crystal & system & theory & remark & result \\
\hline
(111) slab in vacuum with 5 cation layers cleaved from bulk cubic ZrO2 (space group P-43m) & adsorbates: none, symmetry: constrained & r2SCAN+rVV10 & not checked against measurements; keeps its phase only while its symmetry is held & average bond length of 3-fold coordinated O at the surface with the higher vacuum level 2.23 Å; Bader charge averaged over O atoms bound to 3 cations on the face of higher vacuum level -1.35 e; average bond length of 4-fold coordinated O at the surface with the higher vacuum level 2.20 Å; Bader charge averaged over O atoms bound to 4 cations on the face of higher vacuum level -1.34 e \\
substrate-free Hf0.5Zr0.5O2 film 8 cation layers thick, cut parallel to the (100) plane of the tetragonal P42/nmc crystal & cations ordered in alternating Hf and Zr planes, 3 H2O added to each face of the 37 Å² surface cell, Miller indices for a 3.6 × 3.6 × 5.2 Å cell & r2SCAN+rVV10 & not checked against measurements; it may have no barrier to the lower form; only metastable & ⟨dM–O⟩ for surface μ_3-O 2.11 Å; average net atomic charge (Bader) of surface oxygen with 3 cation neighbors -1.32 e; mean cation–OH bond distance for 1-fold coordinated OH at the surface 2.05 Å; mean net Bader charge of OH attached to 1 cation at the surface -0.69 e; average bond length d_avg between surface OH and its 2 coordinating cations 2.23 Å; mean Bader charge qB of surface OH species shared by 2 metal centres -0.71 e \\
a free-standing (101) film of 8 cation layers cut from monoclinic (P21/c) HfO2 & with 2 H2O taken up on each face per 41 Å² cell & r2SCAN+rVV10 & not checked against measurements & ⟨dM–O⟩ for surface μ_3-O 2.09 Å; average net atomic charge (Bader) of surface oxygen with 3 cation neighbors -1.30 e; mean cation–OH bond distance for 1-fold coordinated OH at the surface 2.00 Å; mean net Bader charge of OH attached to 1 cation at the surface -0.66 e; average bond length d_avg between surface OH and its 2 coordinating cations 2.14 Å; mean Bader charge qB of surface OH species shared by 2 metal centres -0.68 e \\